Computed values

[LAK] monoclinic Cs₂BeO₂ in C2/m, no. 12: hole mass (harmonic mean over directions) = 4.523 m_e
[rVV10] monoclinic ordered W₀.₆Mo₀.₄SSe in Cm, no. 8, free-standing 2D crystal, 2 layers: hole mass (harmonic mean over directions) = 1.111 m_e
[DFT-HSE06] LiCdHgGaTe4 in I-4: hole mass (harmonic mean over directions) = 0.273 m_e, energy of mixing from LiHg2GaTe4 and LiCd2GaTe4 in the I-42m structure = 0.700 meV/atom
[DFT-r2SCAN] tetragonal GaAl₂BN₄ in I-4, no. 82: hole mass (harmonic mean over directions) = 0.631 m_e
[EV93] monoclinic ordered Mg₀.₅Cd₀.₂₅Zn₀.₂₅S in Cm, no. 8: hole mass (harmonic mean over directions) = 0.688 m_e
[DFT-r2SCAN] orthorhombic Li₂PbS₂Se in Cmc2₁, no. 36: hole mass (harmonic mean over directions) = 0.734 m_e
[BEEF-vdW] orthorhombic ordered Cs₂PbCl₂I₁.₅Br₀.₅ in Amm2, no. 38: hole mass (harmonic mean over directions) = 0.776 m_e, energy of mixing from Cs2PbCl2Br2 and Cs2PbCl2I2 in the I4/mmm structure = 1.631 meV/atom
[vdW-DF] monoclinic BiSbSeTe₂ in Cm, no. 8, free-standing 2D crystal, 2 layers: hole mass (harmonic mean over directions) = 0.382 m_e
[DFT (LDA)] hexagonal Cs₆AgAuO₂ in P-6m2, no. 187 (remark: doubtful): hole mass (harmonic mean over directions) = 8.873 m_e
[GFN1-xTB (tight binding)] orthorhombic germanium carbide (GeC) in Cmc2₁, no. 36: hole mass (harmonic mean over directions) = 0.525 m_e
[DFT-HSE06] monoclinic ordered Mg₀.₅Cd₀.₅Te₀.₇₅S₀.₂₅ in Cm, no. 8: hole mass (harmonic mean over directions) = 0.387 m_e
[DFT-r2SCAN] rhombohedral ordered Mg₀.₅Hg₀.₅S in R-3m, no. 166: hole mass (harmonic mean over directions) = 1.055 m_e
[r²SCAN+D4] BaSr4O5 in C2/m: hole mass (harmonic mean over directions) = 1.507 m_e
[DFT-r2SCAN] tetragonal AgCd₂GaS₄ in I-42m, no. 121: hole mass (harmonic mean over directions) = 0.549 m_e
[MS1] tetragonal MgBeSe₂ in I-42d, no. 122: hole mass (harmonic mean over directions) = 0.580 m_e
[DFT-PBEsol] tetragonal Pb₄MgSe₄S in I4, no. 79: hole mass (harmonic mean over directions) = 0.202 m_e, energy of mixing from Pb4MgS5 and Pb4MgSe5 in the I4 structure = -1.708 meV/atom
[DFT-r2SCAN] monoclinic Pb₇Ge₅O₁₆ in Pm, no. 6 (remark: doubtful): hole mass (harmonic mean over directions) = 1.093 m_e
[DFT (LDA)] K2LiRhF6 in Fm-3m (remark: doubtful): hole mass (harmonic mean over directions) = 4.244 m_e
[M06-SX] Cu3InTiSe4 in P-43m (remark: doubtful): hole mass (harmonic mean over directions) = 3.749 m_e
[DFT-r2SCAN] triclinic RbCdBiBr₅Cl in P1, no. 1 (remark: doubtful): hole mass (harmonic mean over directions) = 5.630 m_e
[rVV10] HgVO3 in P-1, sheet, 1 layer: hole mass (harmonic mean over directions) = 3.689 m_e
[sX-LDA] BeSe in P-3m1: hole mass (harmonic mean over directions) = 0.465 m_e
[DFT-r2SCAN] tetragonal Ga₅NP₄ in I-4, no. 82: hole mass (harmonic mean over directions) = 0.284 m_e
[r²SCAN+D3(BJ)] Mo4S5Se2Te in Pm: hole mass (harmonic mean over directions) = 0.882 m_e
[DFT-PBEsol] trigonal HfPt₂O₆ in P-31m, no. 162 (remark: doubtful): hole mass (harmonic mean over directions) = 2.050 m_e
[WC] monoclinic WSTe in Pm, no. 6: hole mass (harmonic mean over directions) = 1.434 m_e
[DFT (LDA)] Rb2InBiI6 in R3: hole mass (harmonic mean over directions) = 0.096 m_e
[DFT-PBEsol] Cu2Al2S3Te in C2: hole mass (harmonic mean over directions) = 0.421 m_e, shear modulus (Hill average) = 32.10 GPa, Young's modulus (Hill average) = 84.92 GPa, Poisson's ratio (Hill average) = 0.323, longitudinal speed of sound in a polycrystal = 5.403 km/s, transverse speed of sound in a polycrystal = 2.764 km/s
[r²SCAN+D3(BJ)] monoclinic ordered Hf₀.₆Zr₀.₄S₀.₈Se₁.₂ in Cm, no. 8, free-standing 2D crystal, 2 layers: hole mass (harmonic mean over directions) = 0.222 m_e
[BLYP+D3(BJ)] hexagonal LaFI₂ in P6₃/mmc, no. 194: hole mass (harmonic mean over directions) = 0.583 m_e, shear modulus (Hill average) = 19.45 GPa, Young's modulus (Hill average) = 49.48 GPa, elastic constant C11 = 80.37 GPa, elastic constant C12 = 37.11 GPa
[DFT-PBEsol] tetragonal AgCdHgAlTe₄ in I-4, no. 82: hole mass (harmonic mean over directions) = 0.195 m_e, shear modulus (Hill average) = 15.64 GPa, Young's modulus (Hill average) = 42.10 GPa, highest zone-centre vibration of the computed cell = 295.3 cm⁻¹, energy of mixing from AgHg2AlTe4 and AgCd2AlTe4 in the I-42m structure = 0.865 meV/atom, Poisson's ratio (Hill average) = 0.346
[r²SCAN+rVV10] monoclinic HfSn₂S₄Se₂ in C2/m, no. 12, free-standing 2D crystal, 2 layers: hole mass (harmonic mean over directions) = 0.254 m_e